| crystal | case | theory | equilibrium length of the newly formed O-Sn bond in the optimized product structure [Å] |
|---|---|---|---|
| SnF<sub>4</sub>(001) surface | ligand transfer F* + Hhfac → hfac* + HF, which hands hfac to a top Sn atom (originally bonded to 6 F), 1.65 nm² cell | r2SCAN+rVV10 | 2.10 |